alpha-O₃W (P4/nmm) by GW (G₀W₀@PBE) → calculated bandgap 1.08 eV [experimental value: O3W (P21/c): band gap 2.8 eV (approximate)]
TaCr3Si4 (R3) by r²SCAN → DOS near E_F (about ±0.2 eV) 0.793 states/eV per atom
Hf3Sn3N8 (R-3m), +2% biaxial strain in the (11-20) plane by r²SCAN+rVV10 → calculated E_g^dir 0.346 eV
TaVCo6 (P-6m2) by GGA-PBEsol → volume per atom 11.1 Å³ per atom